First-principles data

[PBEsol ΔSCF on r²SCAN geometries] baddeleyite (zirconia), hydrogen interstitial neighboring fluorine substituting for oxygen, charge 0, on the O site with 3 Zr at 2.05 to 2.16 Å, atom: Zr with 1 H at 2.01 Å, 6 O at 2.10 to 2.26 Å and 1 F at 2.20 Å, 2.0 Å from the defect (remark: such values missed their lab check, which had only other elements): ΔEB(Zr 3d) relative to the perfect crystal = -0.09 eV